First-principles data

6-layer stack of BN in Ab Bc Ca Bc Ca Ab stacking, sites lettered from the bottom, anions in capitals
functional: HSE06 on r2SCAN+rVV10 geometries
remark: not checked against measurements
difference in mean electrostatic potential at the atomic sites (layer 2 minus layer 1, counted from the bottom): 134.7 mV
difference in mean electrostatic potential at the atomic sites (layer 3 minus layer 2, counted from the bottom): 115.6 mV
difference in mean electrostatic potential at the atomic sites (layer 4 minus layer 3, counted from the bottom): -111.5 mV
difference in mean electrostatic potential at the atomic sites (layer 5 minus layer 4, counted from the bottom): 113.2 mV
difference in mean electrostatic potential at the atomic sites (layer 6 minus layer 5, counted from the bottom): 90.3 mV